DFT results

crystal, space group, system, measured, functional, calculated smallest direct gap [eV]
Br2Pb2Se, R-3m, -, -, HISS, 2.192
2H-tin disulfide, P-3m1, +1.6% uniaxial strain along [11-20], "unstrained SnS2 (CdI2 type (C6), P-3m1): smallest direct gap 2.88 eV (direct transition, optical absorption)", DD-RSH-CAM, 2.927
InAlS3 (indium aluminum sulfide), R3c, -, -, TASK, 3.176
cotunnite (PbCl2), Pnma, at 8 GPa, "PbCl2 (orthorhombic, Pnma) at ambient pressure: band gap 4.86 eV (5 K, from n=1 and n=2 excitons, assumed hydrogenic, exciton series)", r2SCAN meta-GGA, 4.330